formula & space group & case & method & electron work function [eV] \\
\hline
hexagonal Sc4GaAlN2 (11-20) surface & P-6m2, No. 187 & 6.4 Å thick & PBEsol & 2.93 \\